DFT results

r²SCAN on r²SCAN+rVV10 geometries gives a surface Si atom (bonded to 3 Si, and to O of the adsorbate; 0.2 Å below the adsorbate-free surface's top heavy atom) beside reacted Si(OEt)4 (split into C6H15O3Si (on Si) and C2H5O (on Si)) on clean Si(100)-p(2×2) with buckled dimers (coverage 0.85 × 10¹⁴ cm⁻²) (remark: other products may be lower) a ground-state q_Bader(Si) of 0.85 e and a Si Bader charge (core-hole state, incl. hole charge) of -0.17 e. r²SCAN on r²SCAN+rVV10 geometries predicts that a surface Si atom (bonded to 3 N, and to C of the adsorbate; 0.2 Å below the adsorbate-free surface's top heavy atom; one of 3 alike) beside reacted AlMe3 (split into Al (on N) and 3 × CH3 (on Si)) on pristine β-Si3N4(0001) (coverage 0.67 × 10¹⁴ cm⁻²) (remark: the surface is metastable, as it has a lower form; other products may be lower) has a ground-state q_Bader(Si) of 2.98 e and a Si Bader charge (core-hole state, incl. hole charge) of 2.60 e. DFT-r2SCAN gives W at an interstitial site in 4H-carborundum (4H polytype, charge 0, atom: Si with 4 C at 1.78 to 1.88 Å, 4.0 Å from the defect) a Si Bader charge q (ground state) of 2.79 e and a Bader charge difference Δq of Si (defective minus pristine crystal) of 0.05 e. r²SCAN on r²SCAN+rVV10 geometries predicts that a Si atom (in C2H6ClSi; bonded to 2 C and Cl, and to O of the surface) of reacted SiMe2Cl2 (split into C2H6ClSi (on O and Ru) and Cl (on Ru)) on (2×2)-O/Ru(0001) (0.25 ML, hcp hollow) (coverage 0.99 × 10¹⁴ cm⁻²) (remark: other products may be lower) has a ground-state q_Bader(Si) of 2.89 e, a Si Bader charge (core-hole state, incl. hole charge) of 2.28 e and a Bader electrons gained by the adsorbate upon core-hole creation (overestimates the charge transfer) of 0.60. r²SCAN on r²SCAN+rVV10 geometries predicts that a Si atom (in SiH3; bonded to 3 H, and to N of the surface) of reacted SiH4 (split into SiH3 (on N) and H (on Al)) on clean AlN(10-10) surface (coverage 1.08 × 10¹⁴ cm⁻²) (remark: other products may be lower) has a ground-state q_Bader(Si) of 2.71 e, a Si Bader charge (core-hole state, incl. hole charge) of 2.00 e and a Bader electrons gained by the adsorbate upon core-hole creation (overestimates the charge transfer) of 0.49. r²SCAN on r²SCAN+rVV10 geometries predicts that a Si atom (bonded to N and 3 C) of intact adsorbed SiMe3(NMe2) on clean TiN(100) surface (coverage 0.86 × 10¹⁴ cm⁻²) (remark: the hole is probably overscreened in this small cell) has a Si Bader charge (core-hole state, incl. hole charge) of 2.03 e and a Bader electrons gained by the adsorbate upon core-hole creation (overestimates the charge transfer) of 0.53. r²SCAN on r²SCAN+rVV10 geometries gives a surface Si atom (bonded to 2 O and C, and to C of the adsorbate; 1.8 Å below the adsorbate-free surface's top heavy atom) beside reacted AlMe3 (split into C2H6Al (on O) and CH3 (on Si)) on amorphous SiO2 with 4.1 Si-CH3 per nm² (coverage 0.69 per nm²) (remark: one small patch, and a learned potential made the glass; other products may be lower) a ground-state q_Bader(Si) of 3.02 e and a Si Bader charge (core-hole state, incl. hole charge) of 2.61 e. r²SCAN on r²SCAN+rVV10 geometries gives a Si atom (in Cl2Si; bonded to 2 Cl, and to 3 Co of the surface) of reacted Si2Cl6 (split into Cl3Si2 (on Co) and 3 × Cl (on Co)) on bare (0001)-oriented cobalt surface (coverage 1.19 × 10¹⁴ cm⁻²) (remark: other products may be lower) a ground-state q_Bader(Si) of 1.44 e, a Si Bader charge (core-hole state, incl. hole charge) of 0.63 e and a Bader electrons gained by the adsorbate upon core-hole creation (overestimates the charge transfer) of 1.27. r²SCAN on r²SCAN+rVV10 geometries predicts that a surface Si atom (bonded to 3 Co and 2 Si, and to N and Sn of the adsorbate; 0.1 Å above the adsorbate-free surface's top heavy atom) beside intact adsorbed Sn(NMe2)4 on pristine CoSi2(111) terminated by a complete Si–Co–Si triple layer (coverage 0.91 × 10¹⁴ cm⁻²) (remark: partly dissociated, with a bond stretched by over 18%; at best metastable, as a reacted form is lower) has a ground-state q_Bader(Si) of 0.99 e and a Si Bader charge (core-hole state, incl. hole charge) of 0.12 e. r²SCAN on r²SCAN+rVV10 geometries gives a Si atom (bonded to 4 O, and to Ru of the surface) of intact adsorbed Si(OEt)4 on clean RuAl(110) surface (coverage 1.00 × 10¹⁴ cm⁻²) (remark: at best metastable, as a reacted form is lower) a ground-state q_Bader(Si) of 2.46 e, a Si Bader charge (core-hole state, incl. hole charge) of 2.12 e and a Bader electrons gained by the adsorbate upon core-hole creation (overestimates the charge transfer) of 1.02. DFT-r2SCAN predicts that the vacancy–Al complex (Va_O–Al_Si) in orthorhombic disilicon dinitride oxide (space group Cmc21) (net charge +1 e) (remark: the vacancy's electrons may be shared out unevenly) has an atoms-in-molecules (AIM) charge of one silicon atom 4.9 Å from the defect's center of 3.12 e. r²SCAN on r²SCAN+rVV10 geometries gives a surface Si atom (bonded to Si and 2 Ge, and to I of the adsorbate; 0.6 Å below the adsorbate-free surface's top heavy atom) beside reacted SiH2I2 (split into H2ISi (on Ge and Si) and I (on Si)) on buckled-dimer Si0.5Ge0.5(100)p(2×2) surface without adsorbates (coverage 0.82 × 10¹⁴ cm⁻²) (remark: one random arrangement of the alloy; other products may be lower) a ground-state q_Bader(Si) of 0.16 e and a Si Bader charge (core-hole state, incl. hole charge) of -0.59 e.